We ran r2SCAN meta-GGA on Sr3Mg9As8 [P-3m1] and found that its formation energy is -1.0 eV per atom. We ran DFT (PBE) on perovskite lanthanum titanium trioxide [Pnma] and found that its formation energy is -3.2 eV per atom.